First-principles data

Formula; Space group; System; Theory; Separation of the molybdenum–carbon neighbours most extended by the load when sheared to 17.5% strain [angstrom]
Mo2C; Pbcn; ζ-Fe2N-type structure, axes a < c < b, in shear on (010) along [001], other stresses relaxed; r²SCAN; 2.252